Computed values

| Formula | Space group | System | Functional | Theoretical band gap [eV] |
|---|---|---|---|---|
| Ge3Sc2Se3Te3 | R3m | at 4 GPa | r2SCAN+rVV10 | 0.00 |
| Nb4SSe6Te | Cm | - | HSE06+D3(BJ) | 0.00 |